YSc2In2N5 (yttrium scandium indium nitride) [C2/m, #12]; MACE-MPA-0 (machine-learned potential) (remark: without LO-TO splitting); top optical phonon 538 cm-1
Hf2Ta3C5 (hafnium tantalum carbide) [I4/mmm, #139]; MACE-MPA-0 (machine-learned potential) (remark: without LO-TO splitting); top optical phonon 618 cm-1
ordered Si1.5Ge0.5C [Imm2, #44]; PET-OMAD-S (machine-learned potential) (remark: without LO-TO splitting); top optical phonon 753 cm-1
SnGeSb2Te5 [Cm, #8]; PET-MAD-S 1.6 (machine-learned potential) (remark: without LO-TO splitting); top optical phonon 146 cm-1
HfSnS4 (hafnium tin sulfide) [Imma, #74]; MACE-MPA-0 (machine-learned potential) (remark: without LO-TO splitting); top optical phonon 325 cm-1
BiInSe3 (bismuth indium selenide) [P21/m, #11]; PET-OMat-S+D3(BJ) (machine-learned potential) (remark: without LO-TO splitting); top optical phonon 191 cm-1
PdAuCuSn2 [P3m1]; PBEsol (remark: without LO-TO splitting); top optical phonon 206 cm-1
Sn2Sb2Se5 [Cm, #8]; WC (remark: without LO-TO splitting); top optical phonon 161 cm-1
YSc5N6 (yttrium scandium nitride) [C2/m, #12]; PET-OMAD-S (machine-learned potential) (remark: without LO-TO splitting); top optical phonon 647 cm-1
Pb2Si3C5 [C2, #5]; PBE (remark: without LO-TO splitting); top optical phonon 794 cm-1
potassium yttrium tetrafluoride [R-3m, #166]; LDA (remark: doubtful; without LO-TO splitting); top optical phonon 475 cm-1
InGaSb2 [P3m1]; PBEsol (remark: without LO-TO splitting); top optical phonon 207 cm-1